Simulation summary

Task: estimate the HSE06 + SOC result for electrons in TiP2O6F2 (space group P-3m1).
Answer: absolute Seebeck coefficient S(T = 900 K) at doping level N = 1e+18 cm⁻³ -785 uV/K, absolute Seebeck coefficient S(T = 900 K) at doping level N = 1e+19 cm⁻³ -587 uV/K, absolute Seebeck coefficient S(T = 900 K) at doping level N = 1e+20 cm⁻³ -391 uV/K and absolute Seebeck coefficient S(T = 900 K) at doping level N = 1e+21 cm⁻³ -214 uV/K